Simulation summary

* MnCo$_{4}$Ga$_{3}$ (No. 166): HSE06 total magnetic moment per atom 1.3 μB per atom